Simulation summary

LAK gives a Te atom occupying a S lattice site (TeS) (site 3 of 3) in RbTlS₅ in Cm (site fraction 1/20) (remark: doubtful: it includes the strain energy of another functional's geometry) a substitution energy of 0.25 eV.

DFT (PBEsol) gives Ca2MnO4 in Pbam (remark: doubtful) a hole mass (harmonic mean over directions) of 2.297 m_e.

PET-MAD-S 1.6 (machine-learned potential) gives the (110) surface of Cs2KIrF6 in Fm-3m (9.6 Å film) a surface energy of 0.46 J/m².

DFT (PBEsol) predicts that a neutral Ga vacancy defect (VGa) in Na₂Ga₂GeS₆ in Fdd2 (44-atom cell, chemical potentials of the pure elements) has a formation energy of 3.90 eV.

SG4 predicts that the (010) face of SrLaCuSe₃ in P2₁/m (8.2 Å slab) (remark: doubtful: it includes the strain energy of another functional's geometry) has a surface energy of 0.65 J/m².

HSE06 hybrid DFT predicts that a S atom occupying a Se lattice site (SSe) in MgCdSe₂ in P4̄m2 (site fraction 1/16) has a calculated widest gap near the Fermi level of 2.457 eV and a calculated gap between filled and empty levels of 2.457 eV.

DFT (PBEsol) predicts that MgCd₃Te₄ in Pm3̄m has a density of states within about 0.4 eV of the Fermi level of 0.416 states/eV per atom and an energy of mixing from CdTe and MgTe in the Fm-3m structure of 7.552 meV/atom.

DFT (PBEsol) gives BaYCo₄P₄ in P4/mmm a lowest optical phonon at the zone centre (negative if imaginary) of 87.19 cm⁻¹.

r2SCAN meta-GGA predicts that the (110) face of Zr₃TiRh₄ in P4/mmm (8.8 Å slab) has a surface energy of 1.63 J/m².

vdW-DF3-opt2 gives the (101̄0) face of Sc₃Cu₃SiGe₂ in P6̄2m (22.2 Å slab) (remark: doubtful: it includes the strain energy of another functional's geometry) a surface energy of 1.89 J/m².

r2SCAN meta-GGA gives a N atom occupying a S lattice site (NS) (site 1 of 3) in Pb₅SnS₃Se₃ in Pmm2 (site fraction 1/12) a lattice constant a of 4.237 Å, a lattice constant b of 6.044 Å, a lattice constant c of 12.81 Å, a mean distance from the doped site to its 6 nearest neighbours of 2.718 Å and a change in volume per atom of -1.928 %.

DFT (PBEsol) gives a neutral Sn vacancy defect (VSn) in a sheet of Sn₂PtS₆ (27-atom host supercell) an electron affinity of 4.72 eV.